DFT results

According to r²SCAN, F at the Σ11 (332)[11̄0] symmetric tilt grain boundary in bcc Mo (0.93 nm² per solute atom) (remark: not checked against measurements) has a free-surface segregation energy, ΔE_seg^FS, relative to substitutional solute in bulk Mo, for the lowest-energy site on either fracture surface (negative = segregation favored) of -5.74 eV.